{"compound": "rhombohedral MgAl2HfO6", "space_group": "R3", "method": "r2SCANh", "calculated band gap [eV]": 6.87}
{"compound": "monoclinic ZrSn2S2Te2Se2", "space_group": "C2/m", "method": "rev-vdW-DF2", "formation energy [eV/atom]": -0.57}
{"compound": "triclinic CuS2C2O6F6", "space_group": "P-1", "method": "r2SCAN meta-GGA", "largest spin moment on one atom [μB]": 0.743}
{"compound": "tetragonal ordered KBr0.5I0.5", "space_group": "P4/mmm", "method": "r2SCAN meta-GGA", "lowest optical phonon at the zone centre (negative if imaginary) [cm⁻¹]": 33.83}
{"compound": "triclinic ordered Na0.25Li0.75O", "space_group": "P-1", "system": "P-1-ordered, unlike-pair fraction 56%", "method": "r2SCAN meta-GGA", "mean electron effective mass [m_e]": 1.03}
{"compound": "tetragonal ScIrFeB2", "space_group": "I-4m2", "method": "MVS", "density of states within about 0.2 eV of the Fermi level [states/eV per atom]": 0.450, "spin polarisation near the Fermi level [%]": -11.20, "largest spin moment on one atom [μB]": 2.625}
{"compound": "cubic LiHfRhPb", "space_group": "F-43m", "method": "optB88-vdW", "volume [Å³/atom]": 17.8}
{"compound": "monoclinic ordered MgGe0.5Si0.5O3", "space_group": "Cc", "system": "uniaxial [001] strain of -2.4%", "method": "DFT (PBEsol)", "calculated smallest direct gap [eV]": 3.478}
{"compound": "HfZrTi2Pd4Cu4In4", "space_group": "I-42m", "method": "DFT (PBEsol)", "density of states within about 0.4 eV of the Fermi level [states/eV per atom]": 0.460}
{"compound": "LiGa6Al", "space_group": "P4/mmm", "system": "at 10 GPa", "method": "MS2", "volume [Å³/atom]": 14.8}
{"compound": "tetragonal RbMgAuTe2", "space_group": "I-4m2", "method": "TM", "calculated smallest direct gap [eV]": 1.094}
{"compound": "rhombohedral CsRhS2", "space_group": "R3m", "method": "optB88-vdW", "remark": "without LO-TO splitting", "highest zone-center phonon frequency [cm-1]": 317}
{"compound": "monoclinic Sr6AsP2At3", "space_group": "C2/m", "system": "uniaxial [100] strain of -2%", "method": "PET-MAD-S 1.6 (machine-learned potential)", "volume [Å³/atom]": 36.9}
{"compound": "Rb2SnH5F", "space_group": "I4mm", "system": "+2.25% uniaxial strain along [100]", "method": "DFT (PBEsol)", "hole mass (harmonic mean over directions) [m_e]": 0.980, "median energy of the optical transitions [eV]": 7.084, "energy relative to the unstrained cell [meV/atom]": 0.411, "uniaxial stress, positive in tension [GPa]": 0.442}
{"compound": "orthorhombic C6H10N2O4", "space_group": "Ibam", "system": "at a pressure of 4.5 GPa", "method": "CHGNet 0.3.0+D3(BJ) (machine-learned potential)", "lowest optical phonon at the zone centre (negative if imaginary) [cm⁻¹]": 43.45}
{"compound": "orthorhombic ordered MnSe0.5Te0.5", "space_group": "Pmmn", "method": "r2SCAN meta-GGA", "remark": "not the ground state", "density of states within about 0.2 eV of the Fermi level [states/eV per atom]": 0.141, "spin polarisation near the Fermi level [%]": 41.18, "largest spin moment on one atom [μB]": 4.508}
{"compound": "WMoIrCu", "space_group": "Pmm2", "method": "r2SCAN meta-GGA", "volume [Å³/atom]": 14.4}
{"compound": "monoclinic CsAgS3", "space_group": "C2/c", "system": "+2% (001) biaxial strain", "method": "revM06", "calculated smallest direct gap [eV]": 4.258}
{"compound": "O1-NiO2", "space_group": "P-3m1", "method": "mTASK", "hole mass (harmonic mean over directions) [m_e]": 3.075}
{"compound": "orthorhombic AgCu4CoSn2", "space_group": "Pmm2", "system": "-2% (010) biaxial strain", "method": "SevenNet-l3i5 (machine-learned potential)", "energy relative to the unstrained cell [meV/atom]": 4.609, "mean in-plane stress, positive in tension [GPa]": -2.421}
{"compound": "1T-niobium disulfide", "space_group": "P-3m1", "system": "uniaxial [0001] strain of -1%", "method": "PBEsol+DMFT", "largest lasting moment of a d shell in the paramagnet [μB]": 0.161, "largest instantaneous moment of a d shell [μB]": 1.674, "mass enhancement of the quasiparticles": 1.113}
{"compound": "tetragonal YCoRuGe2", "space_group": "I-4m2", "method": "HSE06 hybrid DFT", "remark": "doubtful: it includes the strain energy of another functional's geometry", "formation energy [eV/atom]": -0.64}
{"compound": "monoclinic Co2Ag3Al2", "space_group": "C2/m", "system": "-0.8% (001) biaxial strain", "method": "r2SCAN meta-GGA", "density of states within about 0.2 eV of the Fermi level [states/eV per atom]": 0.539, "energy relative to the unstrained cell [meV/atom]": 0.627, "mean in-plane stress, positive in tension [GPa]": -0.892}
{"compound": "FePdNi", "space_group": "P-6m2", "method": "r2SCAN meta-GGA", "calculated band gap [eV]": 0.00}